orthorhombic Ir3PtCu2B3 (space group Amm2, orthorhombic) was studied in DFT (r2SCAN), where its bare Drude plasma energy equals 4.62 eV, its smallest eigenvalue of the unscreened plasma frequency tensor equals 3.68 eV, its lowest plasmon energy equals 23.86 eV, its solar absorptance of an opaque sample equals 44 %, its T_lum (film thickness 10 nm) equals 23 % and its width of the hyperbolic frequency range equals 0.00 eV.

Within DFT (r2SCAN), Zr4Ir3 (space group R-3m) is found to have a bare Drude plasma energy of 4.42 eV, a lowest plasmon energy of 13.24 eV, a solar absorptance of an opaque sample of 46 %, a T_lum (film thickness 10 nm) of 28 %, a width of the hyperbolic frequency range of 0.00 eV and a mean imaginary dielectric constant ε₂ due to interband transitions at wavelengths of 800 to 2500 nm of 26.

Within DFT (r2SCAN), monoclinic Sr2Ni5Si4 (space group C2/m, monoclinic) is found to have a bare Drude plasma energy of 3.28 eV, a smallest eigenvalue of the unscreened plasma frequency tensor of 1.87 eV, a lowest plasmon energy of 14.93 eV, a quasi-static Q_LSPR (−ε1/ε2) at 633 nm of 0.18, a solar absorptance of an opaque sample of 45 % and a T_lum (film thickness 10 nm) of 37 %.

Within DFT (r2SCAN), orthorhombic Pd6Si (space group Cmcm, orthorhombic) is found to have a bare Drude plasma energy of 3.54 eV, a smallest eigenvalue of the unscreened plasma frequency tensor of 3.11 eV, a quasi-static Q_LSPR (−ε1/ε2) at 633 nm of 0.37, a solar absorptance of an opaque sample of 37 %, a T_lum (film thickness 10 nm) of 24 % and a width of the hyperbolic frequency range of 0.00 eV.

tetragonal ZrFe4B4 (space group P4_2/nmc, tetragonal) was studied in DFT (r2SCAN), where its bare Drude plasma energy equals 1.70 eV, its lowest plasmon energy equals 23.12 eV, its solar absorptance of an opaque sample equals 44 %, its T_lum (film thickness 10 nm) equals 19 % and its mean imaginary dielectric constant ε₂ due to interband transitions at wavelengths of 800 to 2500 nm equals 40.

Within DFT (r2SCAN), tetragonal Y2Ir3PtGe4 (space group P-4m2, tetragonal) is found to have a bare Drude plasma energy of 3.93 eV, a smallest eigenvalue of the unscreened plasma frequency tensor of 2.10 eV, a lowest plasmon energy of 18.89 eV, a quasi-static Q_LSPR (−ε1/ε2) at 633 nm of 0.30, a solar absorptance of an opaque sample of 43 % and a T_lum (film thickness 10 nm) of 35 %.

Within DFT (r2SCAN), hexagonal SrPt2Cu3 (space group P6/mmm, hexagonal) is found to have a bare Drude plasma energy of 5.18 eV, a smallest eigenvalue of the unscreened plasma frequency tensor of 4.78 eV, a lowest plasmon energy of 7.17 eV, a quasi-static Q_LSPR (−ε1/ε2) at 633 nm of 0.36, a solar absorptance of an opaque sample of 40 % and a T_lum (film thickness 10 nm) of 33 %.

Within DFT (r2SCAN), orthorhombic Ca3IrAg (space group Fmmm, orthorhombic) is found to have a bare Drude plasma energy of 3.47 eV, a smallest eigenvalue of the unscreened plasma frequency tensor of 2.93 eV, a lowest plasmon energy of 9.20 eV, a quasi-static Q_LSPR (−ε1/ε2) at 633 nm of 0.47, a solar absorptance of an opaque sample of 42 % and a T_lum (film thickness 10 nm) of 40 %.

cubic ScMnCu4 (space group F-43m, cubic) was studied in DFT (r2SCAN), where its bare Drude plasma energy equals 4.94 eV, its lowest plasmon energy equals 11.44 eV, its quasi-static Q_LSPR (−ε1/ε2) at 633 nm equals 0.27, its solar absorptance of an opaque sample equals 38 %, its T_lum (film thickness 10 nm) equals 29 % and its mean imaginary dielectric constant ε₂ due to interband transitions at wavelengths of 800 to 2500 nm equals 28.

AuIn7 (space group Fm-3m) was studied in DFT (r2SCAN), where its bare Drude plasma energy equals 8.91 eV, its lowest plasmon energy equals 11.14 eV, its quasi-static Q_LSPR (−ε1/ε2) at 633 nm equals 2.1, its solar absorptance of an opaque sample equals 10 %, its T_lum (film thickness 10 nm) equals 14 % and its mean imaginary dielectric constant ε₂ due to interband transitions at wavelengths of 800 to 2500 nm equals 58.

Within DFT (r2SCAN), tetragonal SrMgAu2Zn (space group I-4m2, tetragonal) is found to have a bare Drude plasma energy of 5.32 eV, a smallest eigenvalue of the unscreened plasma frequency tensor of 4.83 eV, a lowest plasmon energy of 8.34 eV, a quasi-static Q_LSPR (−ε1/ε2) at 633 nm of 1.4, a solar absorptance of an opaque sample of 27 % and a T_lum (film thickness 10 nm) of 34 %.

ZnPdRh2O6 (space group Cmmm) was studied in DFT (r2SCAN), where its bare Drude plasma energy equals 1.80 eV, its smallest eigenvalue of the unscreened plasma frequency tensor equals 1.39 eV, its lowest plasmon energy equals 9.80 eV, its solar absorptance of an opaque sample equals 69 %, its T_lum (film thickness 10 nm) equals 56 % and its width of the hyperbolic frequency range equals 0.00 eV.